{"formula": "MgCdIn2", "sg": "P4/mmm", "xc": "r2SCAN+rVV10", "shear modulus [GPa]": 11, "Young's modulus E [GPa]": 30}
{"formula": "Cu₇Ag", "sg": "No. 47", "xc": "DFT-r2SCAN", "shear modulus [GPa]": 46, "Young's modulus E [GPa]": 125}
{"formula": "Y₂O₂(CO₃)", "sg": "No. 63", "xc": "DFT-r2SCAN", "shear modulus [GPa]": 57, "Young's modulus E [GPa]": 151}
{"formula": "MgPtH", "sg": "No. 123", "xc": "DFT-r2SCAN", "shear modulus [GPa]": 45, "Young's modulus E [GPa]": 119}
{"formula": "TiNb₄MoSn₂", "sg": "No. 6", "xc": "DFT-r2SCAN", "shear modulus [GPa]": 44, "Young's modulus E [GPa]": 122}
{"formula": "LiAgCuAlSe₄", "sg": "No. 82", "xc": "r2SCAN+rVV10", "shear modulus [GPa]": 7, "Young's modulus E [GPa]": 20}
{"formula": "CaScC", "sg": "No. 160", "xc": "DFT-r2SCAN", "shear modulus [GPa]": 21, "Young's modulus E [GPa]": 55}
{"formula": "HfZrSe2", "sg": "P-6m2", "xc": "DFT-r2SCAN", "shear modulus [GPa]": 80, "Young's modulus E [GPa]": 200}
{"formula": "Li₄Al₂Ti₅Nb₄O₂₅", "sg": "No. 36", "xc": "DFT-r2SCAN", "shear modulus [GPa]": 67, "Young's modulus E [GPa]": 174}
{"formula": "AlSi₂S", "sg": "No. 164", "xc": "r2SCAN+D4", "shear modulus [GPa]": 30, "Young's modulus E [GPa]": 74}
{"formula": "Ni₃Be₂Zn", "sg": "No. 164", "xc": "DFT-r2SCAN", "shear modulus [GPa]": 56, "Young's modulus E [GPa]": 151}
{"formula": "Mg₆Se₇", "sg": "No. 164", "xc": "r2SCAN+rVV10", "shear modulus [GPa]": 29, "Young's modulus E [GPa]": 75}
{"formula": "Pr2NpO4Se", "sg": "R-3m", "xc": "r2SCAN+U", "shear modulus [GPa]": 53, "Young's modulus E [GPa]": 139}
{"formula": "Ru₃IrHgSb₉Te₃", "sg": "No. 146", "xc": "DFT-r2SCAN", "shear modulus [GPa]": 67, "Young's modulus E [GPa]": 164}
{"formula": "Cs₃Cu₅O₄", "sg": "No. 12", "xc": "DFT-PBEsol", "shear modulus [GPa]": 9, "Young's modulus E [GPa]": 24}
{"formula": "AlTa₂O₆", "sg": "No. 136", "xc": "DFT-r2SCAN", "shear modulus [GPa]": 131, "Young's modulus E [GPa]": 336}
{"formula": "SrPbLa2Ni2Ru2O12", "sg": "P1", "xc": "DFT-r2SCAN", "shear modulus [GPa]": 67, "Young's modulus E [GPa]": 177}
{"formula": "La₅Rh₃", "sg": "No. 62", "xc": "DFT-r2SCAN", "shear modulus [GPa]": 8, "Young's modulus E [GPa]": 23}
{"formula": "TaNb₂N₄", "sg": "No. 139", "xc": "DFT-PBEsol", "shear modulus [GPa]": 188, "Young's modulus E [GPa]": 468}
{"formula": "double perovskite LiSm₂IrO₆", "xc": "DFT-r2SCAN", "shear modulus [GPa]": 60, "Young's modulus E [GPa]": 157}
{"formula": "FeVO₃", "sg": "No. 33", "xc": "r2SCAN+U", "shear modulus [GPa]": 92, "Young's modulus E [GPa]": 240}
{"formula": "ordered BeTe₀.₈S₀.₂", "sg": "No. 9", "xc": "r2SCAN+rVV10", "shear modulus [GPa]": 47, "Young's modulus E [GPa]": 113}
{"formula": "Mn₃CoB₄", "sg": "No. 38", "xc": "DFT-r2SCAN", "shear modulus [GPa]": 177, "Young's modulus E [GPa]": 420}
{"formula": "Li3ScTi4Co2Ni3Ge5", "sg": "C2", "xc": "r2SCAN+rVV10", "shear modulus [GPa]": 94, "Young's modulus E [GPa]": 232}